Within r2SCAN, Ca3 O6 Se1 in R-3 (for T = 300 K) is found to have a wavenumber below which vibrational modes carry 50% of the heat current of 72 cm⁻¹ and a wavenumber below which vibrational modes carry 90% of the heat current of 156 cm⁻¹. Within r2SCAN+rVV10 and r2SCAN, InSbS in Cm is found to have an elastic constant C11 of 71.1 GPa, an elastic constant C12 of 23.0 GPa, an elastic constant C13 of 20.6 GPa, an elastic constant C22 of 96.8 GPa, an elastic constant C23 of 24.8 GPa and an elastic constant C33 of 36.9 GPa.